First-principles data

fluorinated monoclinic HfO2(001) surface with 7.6 bridging F atoms per nm², O atom (bonded to C, and to Hf of the surface; one of 2 alike) of intact adsorbed Mo(CO)6, adsorbate coverage of 0.95 per nm²
functional: r2SCAN on r2SCAN+rVV10 geometries
remark: one of several forms of this termination; the surface is metastable, as it has a lower form
Bader effective charge of oxygen in the ground state: -1.18 e
Q_Bader of O (final state, incl. core-hole charge): -0.72 e
Bader electron gain ΔN of the adsorbate in response to core ionization (overestimates the transferred charge): 0.08
peak-to-peak variation of the initial-state oxygen 1s shift among like atoms: 0.10 eV

silanol-terminated SiO2 (α-cristobalite, (101) face) with 4.9 single ≡Si–OH sites per nm², surface O atom (bonded to H and Si, and to Zr of the adsorbate; 0.1 Å above the adsorbate-free surface's top heavy atom) beside intact adsorbed Zr(OEt)4, adsorbate coverage of 0.61 per nm²
functional: r2SCAN on r2SCAN+rVV10 geometries
Bader effective charge of oxygen in the ground state: -1.50 e
Q_Bader of O (final state, incl. core-hole charge): -1.06 e

α-Al2O3 (R-3c), Si on Al's site next to Y on Al's site, charge -1
functional: r2SCAN
O Bader charge averaged over 3 atoms located 2.0 Å from the center of the defect: -1.58 e
O Bader charge averaged over 3 atoms located 2.6 Å from the center of the defect: -1.69 e
Al Bader charge averaged over 2 atoms located 2.9 Å from the center of the defect: 2.51 e
Al Bader charge averaged over 3 atoms located 3.1 Å from the center of the defect: 2.50 e
O Bader charge averaged over 3 atoms located 3.1 Å from the center of the defect: -1.63 e